DFT results

When Ba4AsSe2Cl in P2/m is calculated with GGA-PBEsol, the CBM effective mass is 0.34 m_0.

When Ta2Nb in I4/mmm is calculated with HSE, the incompressibility is 197 GPa.

When TaCu5 in P4/mmm is calculated with WC, the volume per atom is 12.6 Å³ per atom.

When AsCu$_{2}$S$_{4}$Zn in I-42m, #121 is calculated with PET-OMAD-S (machine-learned potential), the VRH shear modulus G is 18.13 GPa, the VRH-averaged elastic modulus E is 50.48 GPa, the single-crystal elastic constant C11 is 99.23 GPa, the single-crystal elastic constant C12 is 67.47 GPa, the single-crystal elastic constant C13 is 67.42 GPa and the single-crystal elastic constant C33 is 97.55 GPa.

We ran HSE on A15 IrV$_{3}$ and found that its lowest Γ-point phonon frequency excluding acoustic modes (imaginary reported as negative) is 149.4 cm-1.

We ran HSE on AuCuIn$_{4}$ in P4/mmm, #123 and found that its incompressibility is 65 GPa.

When AuPS$_{2}$ in Pm, #6 ((100) plane strained biaxially by +2%) is calculated with r2SCAN+D4, the E$_{strain}$ is 6.647 meV per atom and the average in-plane normal stress (+ tensile, − compressive) is 2.341 GPa.

When In$_{5}$NP$_{4}$ in Imm2, #44 is calculated with GGA-PBEsol, the incompressibility is 74 GPa.

When HgSn$_{2}$Te$_{5}$Zn$_{2}$ in Imm2, #44 is calculated with r2SCAN+SOC (remark: doubtful: it includes the strain energy of another functional's geometry), the formation energy from the elements is -0.20 eV atom⁻¹.

When AlIn$_{2}$Pd$_{9}$ in Immm, #71 is calculated with HSE, the electronic density of states near the Fermi level (within about 0.4 eV) is 0.277 states/eV per atom.

When CsNaGe2F6 in Pm is calculated with LDA, the calculated smallest direct gap is 3.421 eV.

We ran r²SCAN on Sr2HfS4 in I4/mmm (remark: doubtful) and found that its CBM effective mass is 0.27 m_0.